DFT results

| compound | symmetry | case | method | remark | surface energy [J/m²] |
|---|---|---|---|---|---|
| Ca4In2O | I41/amd | (110) surface, 8.6 Å film | BEEF-vdW | doubtful: it includes the strain energy of another functional's geometry | 0.77 |